First-principles data

r2SCAN+rVV10 run on SiO2 (amorphous, 4.1 surface OH per nm²), F atom (bonded to Si; accepting an H bond from O) of intact adsorbed SiF2, coverage 0.69 per nm² (remark: one small patch, and a learned potential made the glass; the surface is metastable, as it has a lower form; at best metastable, as a reacted form is lower) finished: interatomic distance between bonded F and Si atoms = 1.68 Å, d(H···A) of the H-bond accepted from O = 1.87 Å, height relative to the topmost heavy atom of the surface before adsorption = 1.1 Å
PBE0-D3(BJ)//ωB97X-D3(BJ) run on reaction MoBr4(g) + e⁻ → MoBr3⁺(g) + Br⁻(g) + e⁻ (remark: not checked against measurements) finished: reaction threshold energy from thermochemistry at 0 K = 8.27 eV
r²SCAN run on Si (#227), ordered alloy with In on 1 of 16 Si sites, neutral Si15In cell of symmetry F-43m, in tension along [111], other stresses relaxed (remark: not checked against measurements; earlier instabilities weren't tested) finished: ideal tensile strength σ_ideal at the first Cauchy stress maximum = 18.1 GPa, engineering strain at the peak of the tensile stress–strain curve = 17.5 %, change in ideal tensile strength relative to the pure host = -15.4 %
scalar-relativistic LDA run on single gas-phase pair of neutral Sc and Se atoms, lowest electronic state found, relative to the separate atoms (remark: not checked against measurements) finished: pair potential V(r) at r = 0.6 Å = 697.0 eV, pair potential V(r) at r = 0.7 Å = 425.0 eV, pair potential V(r) at r = 0.8 Å = 271.5 eV, pair potential V(r) at r = 0.9 Å = 175.3 eV, pair potential V(r) at r = 1 Å = 112.2 eV, pair potential V(r) at r = 1.1 Å = 71.54 eV
RPBE//rev-vdW-DF2 run on SiFI3* dissociation to SiFI2* + I* on Si-terminated RhSi(011), a MnP-type structure indexed with b < a < c (remark: not checked against measurements) finished: energy of reaction with all species adsorbed separately = -1.34 eV
transition-state theory on HSE06-D3(BJ)//r2SCAN+rVV10 run on amorphous Al2O3 with 7.2 OH per nm², reaction BuCCH → C6H9* + H* (by C-H scission; BuCCH = 1-hexyne), 1.11 nm² cell, gas at 10 Pa (remark: r2SCAN+rVV10 missed its lab check on sticking probabilities; a lower path may exist; includes a surface proton's move; one patch of a glass that a learned potential made; the product can fall back, so it assumes a further step that takes 1 s; the slab has a lower form; with estimated vibrations) finished: log₁₀ of the net reaction rate per surface site (s⁻¹) at 150 °C, side reactions ignored = -14.0, log₁₀ of the net reaction rate per surface site (s⁻¹) at 250 °C, side reactions ignored = -14.2, log₁₀ of the net reaction rate per surface site (s⁻¹) at 350 °C, side reactions ignored = -14.4, log₁₀ of the net reaction rate per surface site (s⁻¹) at 450 °C, side reactions ignored = -14.5
r²SCAN run on Si dangling bond back-bonded to three Si atoms near the Si2N2O/Si(001) interface, 1.0 Å into the Si from interface 2, total charge -1, reaction: Si-H + H in a bond of the channel → bare Si + H2 (remark: one path at one site in one model; the bonds that change differ from those named; the products have a lower arrangement; only H's modes are counted, with one too many at the saddle; the same calculation in HSE06 missed its lab check) finished: ΔE_ZPE‡ (forward, H) = -0.021 eV, zero-point vibrational energy (ZPVE) correction to the forward barrier height, deuterium case = -0.015 eV, zero-point contribution to the barrier of the back reaction with hydrogen = -0.026 eV, ZPVE correction to the reverse reaction barrier with D = -0.018 eV, reaction-energy shift from zero-point motion for ¹H = 0.005 eV, ZPE(final state) − ZPE(initial state), D isotope = 0.004 eV
transition-state theory on rev-vdW-DF2//r2SCAN+rVV10 (no better than guessing on published processes) run on pristine Mo(110) compared to a-TiO2 with a surface OH density of 4.1 per nm², initial uptake of MoCl5 with no inhibitor, precursor at 10 Pa (remark: this method missed its lab check on sticking probabilities; first steps on ideal surfaces, not a film's selectivity; one patch of a glass that a learned potential made; this approach missed its lab check on selectivity; uptake on Mo(110) may be too high) finished: decadic logarithm of the uptake rate ratio r(Mo(110))/r(TiO2) at 250 °C = 0.3
ωB97X-D3(BJ) run on TS of the addition channel leading to Mo(NH2O)(OH)Cl2 in the gas-phase reaction of MoO2Cl2 with NH3, singlet path, step 2 of 2 (remark: spin-contaminated) finished: modulus of the imaginary frequency ω‡ = 1044 1/cm, Hirshfeld charge of the first reactant fragment = -0.45 e, magnitude of the net spin population on the first reactant's atoms = 0.03
LAK ΔSCF on r2SCAN geometries run on amorphous In-Ga-Zn-O (In:Ga:Zn = 2:1:1), In atom (neighbours O at 2.08, 2.09, 2.12, 2.17 and 2.22 Å; nearest metal Zn at 3.02 Å; 2.47 Å from the defect) at an O vacancy (charge +2; the missing O was bonded to 2 In and 2 Ga; nearest metals In at 2.2 Å, In at 2.5 Å, Ga at 2.5 Å, Ga at 2.6 Å and In at 3.0 Å) (remark: not checked against measurements; a learned potential made the glass; includes a lasting rearrangement of the glass; without the cell's charged background, about 0.2 eV higher per unit of positive charge) finished: core-electron binding energy shift ΔCEBE of In 3d from the In mean in the defect-free film = 0.14 eV
r²SCAN run on CaF2 (Fm-3m), interstitial Zn finished: Zn–F nearest-neighbour bond length for charge +2 = 2.16 Å, Zn–F nearest-neighbour bond length for charge 0 = 2.48 Å, Zn–F nearest-neighbour bond length for charge -2 = 2.56 Å
r2SCAN with half a core hole run on amorphous In-Ga-Zn-O (In:Ga:Zn = 2:2:1), mean spectrum of 8 random O atoms, defect-free, quenched sample 4, 1 eV broadening, energy scale calibrated to ZnO's measured peak (remark: such values missed their lab check; a learned potential made the glass) finished: E_onset (O K-edge, σ = 0.25 Mb) = 531.70 eV, centre of gravity of the oxygen K-edge X-ray absorption spectrum over 528–548 eV = 538.88 eV, O K-edge NEXAFS peak position (1st of 3) = 534.8 eV, O K-edge absorption peak energy (2nd of 3 peaks) = 536.8 eV, photon energy at the 3rd of 3 O K-edge absorption maxima = 539.6 eV
detailed balance with unit sticking on r2SCAN+rVV10//rev-vdW-DF2 run on Co(0001) with adsorbed CH2CCH2 (remark: the same calculation in rev-vdW-DF2 missed its lab check on binding energies; the program warned about an electronic state) finished: log10 k_des (s⁻¹) at 200 °C = -1.9, log10 k_des (s⁻¹) at 300 °C = 1.4, log10 k_des (s⁻¹) at 400 °C = 3.8
ωB97M-V/SMD//B3LYP-D4 with 12 explicit outer waters run on [Fe(C3H4N2)(H2O)5]³⁺(aq) + C3H4N2(aq) ⇌ [Fe(C3H4N2)2(H2O)4]³⁺(aq) + H2O, ligand, in any protonation state: pyrazole (remark: this method missed its lab check; the method's mean absolute error on like measurements is 1.8 log units) finished: log10 of the complex formation constant at 25 °C = 3.3, standard Gibbs free energy of reaction at 25 °C = -18.7 kJ/mol
r2SCAN+rVV10 run on bare NiAl(110), F atom (bonded to Al of the surface; one of 2 alike) of reacted SF6 (split into F3S (on Ni) and 3 × F (on Al)), coverage 1.08 per nm² (remark: other products may be lower) finished: F–Al bond length to the surface = 1.69 Å, height relative to the topmost heavy atom of the surface before adsorption = 1.8 Å
CCSD(T)//ωB97X-D3(BJ) run on gas-phase dipolar dissociation e⁻ + ZnBr → Zn⁺ + Br⁻ + e⁻ (remark: not checked against measurements) finished: reaction threshold energy from thermochemistry at 0 K = 7.73 eV
HSE06 (relaxed in HSE06) run on O-site vacancy in amorphous quaternary In–Ga–Zn–O, In:Ga:Zn = 1:4:1, 174-atom sample no. 1 (remark: a learned potential made the glass; not checked against measurements; the RPA puts such levels lower in energy; corrected for the glass's own relaxation) finished: trap depth below EC of the (+2/0) level, with the energetically preferred site taken for each charge = -0.31 eV
rev-vdW-DF2 run on adlayer of vtms on Al-terminated θ-CuAl2(001), 1.83 nm² cell, vtms: vinyltrimethylsilane, SiC5H12 (remark: not checked against measurements) finished: integral adsorption energy per adsorbate at 0.5 nm⁻² (negative if bound) = -1.46 eV, integral adsorption energy per adsorbate at 1.1 nm⁻² (negative if bound) = -1.50 eV, integral adsorption energy per adsorbate at 1.6 nm⁻² (negative if bound) = -1.53 eV, integral adsorption energy per adsorbate at 2.2 nm⁻² (negative if bound) = -1.53 eV, integral adsorption energy per adsorbate at 2.7 nm⁻² (negative if bound) = -1.49 eV
harmonic transition-state theory on r2SCAN+rVV10//rev-vdW-DF2 run on cyclo[C(CC)CCH(O)CHCHCH]_ad + O_ad → cyclo[C(CC)CCH(O)CCHCH]_ad + OH_ad on the (111) surface of Mo (remark: the same calculation in rev-vdW-DF2 missed its lab check on barriers) finished: log10 of the forward rate constant in s⁻¹ at 200 °C, per site at unit coverages = -5.6, log10 of the forward rate constant in s⁻¹ at 300 °C, per site at unit coverages = -2.4, log10 of the forward rate constant in s⁻¹ at 400 °C, per site at unit coverages = -0.1, log₁₀(k_−1/s⁻¹), reverse step, per site with θ = 1 for each reacting adsorbate, T = 300 °C = 3.7
transition-state theory on HSE06-D3(BJ)//r2SCAN+rVV10 run on amorphous Si3N4 surface with 4.3 NH2 nm⁻² and 4.3 NH nm⁻², MoO2Br2 adsorbed, 1.16 nm² cell (remark: not checked against measurements; one patch of a glass that a learned potential made; the slab has a lower form) finished: Arrhenius E_des for intact molecular desorption at 250 °C = 1.67 eV, log10(k_des/s⁻¹) for molecular desorption at 150 °C = -1.9, log10(k_des/s⁻¹) for molecular desorption at 250 °C = 2.0, log10(k_des/s⁻¹) for molecular desorption at 350 °C = 4.5, log10(k_des/s⁻¹) for molecular desorption at 450 °C = 6.4
HSE06 on r2SCAN geometries run on interstitial Tl in a-SiN:H with 20 at.% H, charge +2, Fermi level at mid-gap, mean over cells' lowest sites (remark: not checked against measurements; the glass is a bond-switching model; charge or spin leaves the guest in some cells; an electronic state is unsure; the guest binds to a flaw of the glass in some cells; this method may prefer other sites) finished: solution energy relative to a free thallium atom = 1.35 eV
LAK on r2SCAN geometries run on Zn-site-doped InGaZnO4 (R3m, Si/(Si + Zn) = 6.25 at.%, N_Si = 7.7×10²⁰ cm⁻³), crystal with Ga and Zn in separate layers, periodic array of neutral dopants, at the undoped r2SCAN lattice, site symmetry m, no spin-orbit coupling (remark: the same calculation in HSE06 missed its lab check) finished: calculated ΔEg (undoped host, same electron density, jellium background) = 0.020 eV, absorption-edge upshift ΔE (undoped host + jellium, same electron concentration n) = 1.433 eV, electron effective mass from the plasma frequency (undoped host in jellium, same n) = 0.496 mₑ, unscreened plasma frequency of the undoped host with the same number of electrons in a jellium background = 2.06 eV
r2SCAN+rVV10 run on a shorted capacitor of tetragonal (P4mm) BaTiO3 (001) between RuO2-ended SrRuO3(001) electrodes, 17 cation planes thick, ending in BaO, cubic perovskite SrRuO3 strained to fit the film, abrupt single-domain model, with Ca in place of all the outermost cations at its top interface, polarized toward the top interface, planes counted from the interface that the polarization points away from (remark: not checked against measurements) finished: average Bader charge of the cations in cation plane 13 = 1.56 e, average Bader charge of the cations in cation plane 14 = 2.30 e, average Bader charge of the cations in cation plane 15 = 1.56 e, average Bader charge of the cations in cation plane 16 = 2.29 e, average Bader charge of the cations in cation plane 17 = 1.64 e
ωB97M-V//ωB97X-D3(BJ) run on gas-phase dissociation ZrCl3(OCH2CF3)⁺ (rearranged) → ZrCl3 + OCH2CF3⁺ (rearranged) (remark: not checked against measurements) finished: 0 K dissociation energy = 2.17 eV